Calculated properties

Task: estimate the r2SCAN result for Li2GdTmF8 (space group I-4).
Answer: μ_Gd (excl. Tm 4f moments) 6.87 μ_B